{"formula": "Mg2Pt4Pd2B", "sg": "I4/mmm", "xc": "vdW-DF2", "E_f [eV/atom]": -0.65}
{"formula": "TiZrHfS6", "sg": "Cm, #8", "xc": "DFT (LDA)", "remark": "doubtful: it includes the strain energy of another functional's geometry", "E_f [eV/atom]": -1.58}